Computed values

At the PBEsol ΔSCF on r2SCAN+rVV10 geometries level, a Cl atom (bonded to Al; accepting an H bond from O) of intact adsorbed AlMeCl2 on non-crystalline HfO$_{2}$ carrying 6.7 OH per nm² of surface (coverage 0.84 per nm²) (remark: not checked against measurements; one small patch, and a learned potential made the glass; partly dissociated, with a bond stretched by over 18%) shows a core-level Cl 2p3/2 binding-energy shift (relative to Cl bonded to Al in gaseous AlMeCl2) of -2.85 eV.